Simulation summary

crystal & symmetry & method & superconducting temperature at other mu star (0.10) [K] & superconducting temperature at other mu star (0.16) [K] \\
\hline
cubic titanium aluminum carbide (Ti3AlC4) & Pm-3m, #221 & DFT (r2SCAN) & 2.3 & 0.38 \\
orthorhombic intermetallic SrPdGa3 & Cmcm, #63 & DFT (r2SCAN) & 0.13 & 0.00 \\
Sr2PdAuAs2 & P-6m2 & DFT (r2SCAN) & 0.00 & 0.00 \\
orthorhombic intermetallic Sr3Al2Sn2 & Immm, #71 & PBEsol + spin-orbit coupling & 0.00 & 0.00 \\
rhombohedral Ti5C4O & R-3m, #166 & DFT (r2SCAN) & 32 & 22 \\
monoclinic niobium phosphide (Nb7P4) & C2/m, #12 & DFT (PBEsol) & 3.6 & 1.3 \\
hexagonal palladium silicide & - & DFT (r2SCAN) & 0.18 & 0.00 \\
NiGe2 & Fm-3m & DFT (r2SCAN) & 0.58 & 0.00 \\
ScNi6P4 & P-6m2 & DFT (r2SCAN) & 0.15 & 0.00 \\
orthorhombic niobium nickel boride (NbNiB) & Cmcm, #63 & DFT (r2SCAN) & 0.11 & 0.00 \\
ScSn2 & I41/amd & PBEsol + spin-orbit coupling & 0.60 & 0.00 \\
Au2Bi & Fd-3m & DFT (r2SCAN) & 3.4 & 2.4 \\
tetragonal intermetallic NiRh4Zn5 & P4/mmm, #123 & DFT (r2SCAN) & 0.00 & 0.00 \\
tetragonal intermetallic CaAg8Zn4 & I4/mmm, #139 & DFT (r2SCAN) & 0.00 & 0.00 \\
cubic intermetallic TiW7 & Im-3m, #229 & PBEsol + spin-orbit coupling & 0.00 & 0.00 \\
Ta8Rh & I4/mmm & DFT (r2SCAN) & 2.2 & 0.73 \\
monoclinic Cu6Sn5 & - & DFT (PBEsol) & 0.12 & 0.00 \\
orthorhombic intermetallic Ba3Mg3In8 & Immm, #71 & DFT (r2SCAN) & 0.10 & 0.00 \\
hexagonal intermetallic Zr6CuBi2 & P-62m, #189 & PBEsol + spin-orbit coupling & 0.41 & 0.00 \\
Pd5InS & P4/mmm & DFT (r2SCAN) & 0.27 & 0.00 \\
CaC2-type lanthanum dicarbide & - & DFT (r2SCAN) & 2.1 & 0.64 \\
Ti3CuO & Cmcm & DFT (r2SCAN) & 3.6 & 1.4 \\
Ti2Rh6B & Fm-3m & DFT (r2SCAN) & 0.15 & 0.00 \\
rhombohedral intermetallic CaMg2Zn9 & R-3m, #166 & DFT (r2SCAN) & 0.33 & 0.00 \\
cubic intermetallic CaAu5 & F-43m, #216 & DFT (r2SCAN) & 0.73 & 0.25 \\
BaSn3 & P63/mmc & DFT (r2SCAN) & 3.5 & 2.0 \\
Y3Mg3Pt2Cu & P-62m & DFT (r2SCAN) & 0.89 & 0.19 \\
cubic intermetallic RhPtZn2 & Fm-3m, #225 & PBEsol + spin-orbit coupling & 0.00 & 0.00 \\
Sr2Cu6P5 & I4/mmm & DFT (r2SCAN) & 0.36 & 0.00 \\
rhombohedral intermetallic Y2NiRu3 & R-3m, #166 & DFT (r2SCAN) & 1.9 & 0.55 \\
trigonal La3Te2S & P-3m1, #164 & DFT (r2SCAN) & 0.82 & 0.18 \\
trigonal scandium zirconium tin carbide (ScZr3Sn2C2) & P3m1, #156 & PBEsol + spin-orbit coupling & 0.00 & 0.00 \\